Q: What does r2SCAN-D4//ωB97X-D3(BJ) give for the gas-phase dissociative electron attachment e⁻ + Pt(CO)3(SMe2) → Pt(CO)2(SMe2)⁻ + CO (remark: not checked against measurements)?
A: The thermochemical threshold E_th(0 K) is 0.21 eV.